| Crystal | Symmetry | Case | Method | γ_surf [J/m^2] |
|---|---|---|---|---|
| Cu2CdSnTe4 | I-4 | (110) surface | DFT-r2SCAN | 0.38 |
| HfRhCu2 | I4/mmm | (112) surface | r2SCAN+rVV10 | 2.20 |